Simulation summary

According to DFT (PBEsol), Sn substituting for Sb in PbSb2O3S3 (Cm) (1 in 6) has a calculated widest gap near the Fermi level of 1.284 eV and a calculated gap between filled and empty levels of 0.131 eV.

At the HSEsol level, V_{O}^{0} (site 2 of 3) in alpha-BaSnP2O8 (36-atom host supercell) shows a calculated widest gap near the Fermi level of 4.871 eV and a calculated gap between filled and empty levels of 4.871 eV. In the lab, undoped BaSnP2O8 (C2/m) shows an optical gap of 3.65 eV (UV absorption edge, UV-Vis absorption).